First-principles data

polar o-phase (Pca21) HfO2 (100) film with 6 layers of metal ions and vacuum on both sides, polar c axis, 1×2 surface cell (51 Å²), unpassivated, 2 Sm_Hf + 1 V_O per cell, Sm in the subsurface (second) cation layer | r2SCAN on r2SCAN+rVV10 geometries (remark: the same calculation in r2SCAN+rVV10 missed its lab check; the doped film is only metastable with the dopants in the middle; includes a rearrangement of a face with the dopants in the middle) | energy of segregation from the centre of the film (negative if favourable) -0.163 eV per Sm
6-cation-layer rutile (P42/mnm) TiO2(110) slab in vacuum, Sm-doped on Ti sites in a 2×1 cell, 2 Sm and 1 O vacancy per 38 Å² cell, bare, dopants in the outermost cation layer | LDA on r2SCAN+rVV10 geometries (remark: the same calculation in r2SCAN+rVV10 missed its lab check; includes a lasting rearrangement of the host) | energy of segregation from the centre of the film (negative if favourable) -0.540 eV per Sm